DFT results

Formula, Space group, Method, Result
Zr2CBr2, R-3m, r2SCAN+rVV10, crystallographic density D_x 5.86 g/cc; atomisation energy per atom 5.99 eV/atom; DOS at E_F 0.23 per eV per atom
Ni(OH)2 (nickel dihydroxide), R-3m, r2SCAN+rVV10, net spin moment 0.00 μ_B/atom